Calculated properties

PET-OMAD-S (machine-learned potential) predicts that Ge4S2SeTe (Cm) has a volume of 22.1 Å³/atom. r2SCAN+rVV10 gives InGaTe2 (P63mc) a computed smallest direct gap of 0.606 eV. DFT-PBE gives a two-dimensional crystal of CoIrCl₆ (+1.5% in-plane biaxial strain) an electron affinity of 5.41 eV. DFT-PBE gives orthorhombic ZrSi₂O₆ (C222) a volume of 17.5 Å³/atom.